DFT results

r²SCAN run on CaLa3S4 (space group Cmmm) finished: average Ca Bader charge = 1.47 e, average La Bader charge = 1.60 e, average S Bader charge = -1.57 e
r²SCAN+rVV10 run on C9H14N4O (space group P-1) finished: average C Bader charge = 0.43 e, average H Bader charge = 0.09 e, average O Bader charge = -0.81 e, average N Bader charge = -1.08 e
r²SCAN shifted to the HSE06 gap run on Tl2AgBiF6 (space group C2/m) finished: index of refraction at 589 nm for light polarized 8° from the c-axis = 1.85, refractive index for 589 nm light polarised parallel to the b-axis = 1.86, n(589 nm) nearly ⊥ bc = 1.87
r²SCAN + spin-orbit coupling run on AuS2Cl2 (space group P-1) finished: hole-band spin splitting = 0.00 meV, coefficient α of the SOC-induced valence-band spin splitting = 0.00 eV Å, spin splitting of the conduction band = 0.00 meV, conduction-band spin-splitting coefficient α = 0.00 eV Å
r²SCAN+U run on Tl2WF7 (space group Cc) finished: average spin moment per W atom including induced moments = 1 Bohr magnetons
r²SCAN+U run on Sr2ZrVO6 (space group P21/c) finished: Js = 0.092 T
r²SCAN run on CsAcTa2O7 (space group P4/mmm) finished: mean Bader basin volume V_Bader of Cs = 34.6 Å3, mean Bader basin volume V_Bader of Ac = 19.4 Å3, mean Bader basin volume V_Bader of Ta = 9.5 Å3, mean Bader basin volume V_Bader of O = 14.8 Å3
r²SCAN shifted to the HSE06 gap run on TlCrRuO6 (space group P312) finished: calculated onset energy in excess of the band gap Eg = 0.22 eV, E_onset (direct absorption, α = 10/μm) = 2.03 eV, 589 nm absorption coefficient due to k-conserving transitions = 25 per μm, ideal solar cell efficiency η (thickness L = 0.5 μm, direct absorption) = 20.3 %